Calculated properties

R3m NiS(11-20)/Fm-3m YH2(111) stack; r2SCAN+rVV10; work of separation W_sep: 2.06 J/m2; minimum atom–atom distance between film and substrate: 1.62 Å; contact potential difference: 2.82 eV
I4/mcm Ta2Si(211) on Fm-3m Cu(100), fit 4; r2SCAN+rVV10; work of separation W_sep: 3.91 J/m2; minimum atom–atom distance between film and substrate: 2.27 Å; contact potential difference: -0.227 eV
Fm-3m Cu(100) on Cmcm ZrSi2(010); r2SCAN+rVV10; work of separation W_sep: 4.25 J/m2; minimum atom–atom distance between film and substrate: 2.37 Å; contact potential difference: 0.420 eV
R-3m CdCN2(01-12)/R-3m AgScO2(0001) stack; r2SCAN+rVV10; work of separation W_sep: 0.790 J/m2; minimum atom–atom distance between film and substrate: 2.10 Å; interface dipole barrier: -0.517 eV
I-42d AgInS2(101)/F-43m InP(110) stack; r2SCAN+rVV10; work of separation W_sep: 0.797 J/m2; minimum atom–atom distance between film and substrate: 2.14 Å; interface dipole barrier: 0.519 eV
P6/mmm YCu5(0001)/R-3 BaSnF6(11-20) stack; r2SCAN+rVV10 (remark: this method failed a lab check: work of separation); work of separation W_sep: 1.53 J/m2
F-43m BN(100)/Fm-3m ScN(100) stack; r2SCAN+rVV10; work of separation W_sep: 2.28 J/m2; minimum atom–atom distance between film and substrate: 1.48 Å; interface dipole barrier: 1.39 eV
Fm-3m Au(111)/R-3m YOF(0001) stack; r2SCAN+rVV10 (remark: this method failed a lab check: work of separation); work of separation W_sep: 0.456 J/m2